Computed values

At the DD-PBE0 on HSE06 geometries level, a Ta interstitial (Ta_i) in diamond cubic Si (charge 0, spin 1/2, about C3v symmetry, nucleus: Si with 4 Si at 2.32 to 2.40 Å and 1 Ta at 2.52 Å, 2.52 Å from the atom with the most spin) (remark: sensitive to the k-mesh; the isotropic part lacks core polarization) shows a Fermi-contact hyperfine coupling a for silicon-29 of 10.5 MHz and an anisotropic HF interaction constant b for ²⁹Si (defined by A∥ = a + 2b) of -1.37 MHz.